Compound	Case	Theory	Remark	r(O–O) [Å]	ω_max of the defect (harmonic, host fixed) [1/cm]	avg. Bader charge per atom of that O [e]
self-trapped holes (a peroxide at charge +2) in amorphous In-Ga-Zn oxide (In:Ga:Zn = 1:1:2)	charge +2, as a peroxide ion, with O bonded to Zn at 2.10 Å, In at 2.18 Å, and O bonded to Ga at 2.02 Å, Zn at 2.03 Å, Zn at 2.41 Å	r²SCAN	a learned potential made the glass	1.502	805	-0.70
single O2 molecule in an interstitial position in amorphous 5:1 Ga-Zn oxide	charge -1, as a superoxide ion, with O bonded to Ga at 2.05 Å, and O bonded to Ga at 2.07 Å, Zn at 2.38 Å	r²SCAN	a learned potential made the glass	1.331	1161	-0.39